Simulation summary

Compound & Symmetry & System & Functional & Remark & Result \\
\hline
Na2Cd(SO4)2 & C2/c & electrons & HSE06+SOC & - & Seebeck coefficient at 900 K (doping 1e+18 per cm³) -563 μV/K; Seebeck coefficient at 900 K (doping 1e+19 per cm³) -366 μV/K; Seebeck coefficient at 900 K (doping 1e+20 per cm³) -180 μV/K \\
Ba2SrB2S6 & C2/m & holes & r2SCAN+SOC & - & Seebeck coefficient at 900 K (doping 1e+18 per cm³) 708 μV/K; Seebeck coefficient at 900 K (doping 1e+19 per cm³) 510 μV/K; Seebeck coefficient at 900 K (doping 1e+20 per cm³) 313 μV/K; Seebeck coefficient at 900 K (doping 1e+21 per cm³) 130 μV/K \\
La$_2$O$_2$(O$_2$) & C2/m & n-type carriers & r2SCAN+SOC & - & Seebeck coefficient at 900 K (doping 1e+18 per cm³) -729 μV/K; Seebeck coefficient at 900 K (doping 1e+19 per cm³) -531 μV/K; Seebeck coefficient at 900 K (doping 1e+20 per cm³) -334 μV/K; Seebeck coefficient at 900 K (doping 1e+21 per cm³) -152 μV/K \\
Tl2PdSe2 & Pbam & electrons & r2SCAN+SOC & The undoped crystal's own electrons and holes change the coefficient by 10 μV/K or more up to 10²⁰ per cm³ at 300 K, up to 10²¹ at 600 K and up to 10²¹ at 900 K, and the second set's often at heavier doping and lower temperature too. Those values hang on the overlap, and on giving electrons and holes the same relaxation time. r2SCAN can close a real gap. HSE06 gives these bands a gap of 0.11 eV & Seebeck coefficient at 900 K (doping 1e+18 per cm³) -50 μV/K; Seebeck coefficient at 900 K (doping 1e+19 per cm³) -52 μV/K; Seebeck coefficient at 900 K (doping 1e+20 per cm³) -67 μV/K; Seebeck coefficient at 900 K (doping 1e+21 per cm³) -99 μV/K \\
CaAl$_2$C$_2$ & P$\bar{3}$m1 & p-type carriers & r2SCAN+SOC & The undoped crystal's own electrons and holes change the coefficient by 10 μV/K or more up to 10¹⁸ per cm³ at 900 K, and the second set's often at heavier doping and lower temperature too. Those values hang on the gap, and on giving electrons and holes the same relaxation time. r2SCAN usually makes a gap too narrow. HSE06 gives these bands a gap of 1.59 eV & Seebeck coefficient at 900 K (doping 1e+18 per cm³) 606 μV/K; Seebeck coefficient at 900 K (doping 1e+19 per cm³) 551 μV/K; Seebeck coefficient at 900 K (doping 1e+20 per cm³) 357 μV/K; Seebeck coefficient at 900 K (doping 1e+21 per cm³) 176 μV/K \\
Ba3Si4P6 & P21/m & electrons & r2SCAN+SOC & The undoped crystal's own electrons and holes change the coefficient by 10 μV/K or more up to 10¹⁸ per cm³ at 900 K, and the second set's often at heavier doping and lower temperature too. Those values hang on the gap, and on giving electrons and holes the same relaxation time. r2SCAN usually makes a gap too narrow. HSE06 gives these bands a gap of 1.08 eV & Seebeck coefficient at 900 K (doping 1e+18 per cm³) -356 μV/K; Seebeck coefficient at 900 K (doping 1e+19 per cm³) -395 μV/K; Seebeck coefficient at 900 K (doping 1e+20 per cm³) -213 μV/K; Seebeck coefficient at 900 K (doping 1e+21 per cm³) -62 μV/K \\
SbSiSe$_3$ & R$\bar{3}$ & p-type carriers & HSE06+SOC & - & Seebeck coefficient at 900 K (doping 1e+18 per cm³) 548 μV/K; Seebeck coefficient at 900 K (doping 1e+19 per cm³) 417 μV/K; Seebeck coefficient at 900 K (doping 1e+20 per cm³) 228 μV/K; Seebeck coefficient at 900 K (doping 1e+21 per cm³) 88 μV/K \\
TaRuAs & F-43m & electrons & r2SCAN+SOC & The undoped crystal's own electrons and holes change the coefficient by 10 μV/K or more up to 10¹⁸ per cm³ at 900 K, and the second set's often at heavier doping and lower temperature too. Those values hang on the gap, and on giving electrons and holes the same relaxation time. r2SCAN usually makes a gap too narrow. HSE06 gives these bands a gap of 1.32 eV & Seebeck coefficient at 900 K (doping 1e+18 per cm³) -403 μV/K; Seebeck coefficient at 900 K (doping 1e+19 per cm³) -436 μV/K; Seebeck coefficient at 900 K (doping 1e+20 per cm³) -256 μV/K; Seebeck coefficient at 900 K (doping 1e+21 per cm³) -128 μV/K \\
Tl$_3$AsO$_4$ & P6$_3$ & n-type carriers & r2SCAN+SOC & - & Seebeck coefficient at 900 K (doping 1e+18 per cm³) -712 μV/K; Seebeck coefficient at 900 K (doping 1e+19 per cm³) -514 μV/K; Seebeck coefficient at 900 K (doping 1e+20 per cm³) -321 μV/K; Seebeck coefficient at 900 K (doping 1e+21 per cm³) -142 μV/K \\
α-Bi2O2(SeO3) & Aem2 & holes & r2SCAN+SOC & - & Seebeck coefficient at 900 K (doping 1e+18 per cm³) 728 μV/K; Seebeck coefficient at 900 K (doping 1e+19 per cm³) 530 μV/K; Seebeck coefficient at 900 K (doping 1e+20 per cm³) 332 μV/K; Seebeck coefficient at 900 K (doping 1e+21 per cm³) 138 μV/K \\
Ba$_2$ZnTeO$_6$ & R$\bar{3}$m & p-type carriers & HSE06+SOC & - & Seebeck coefficient at 900 K (doping 1e+18 per cm³) 813 μV/K; Seebeck coefficient at 900 K (doping 1e+19 per cm³) 614 μV/K; Seebeck coefficient at 900 K (doping 1e+20 per cm³) 416 μV/K; Seebeck coefficient at 900 K (doping 1e+21 per cm³) 217 μV/K \\
YBiMg$_2$O$_6$ & R3 & n-type carriers & HSE06+SOC & - & Seebeck coefficient at 900 K (doping 1e+18 per cm³) -568 μV/K; Seebeck coefficient at 900 K (doping 1e+19 per cm³) -371 μV/K; Seebeck coefficient at 900 K (doping 1e+20 per cm³) -185 μV/K; Seebeck coefficient at 900 K (doping 1e+21 per cm³) -54 μV/K \\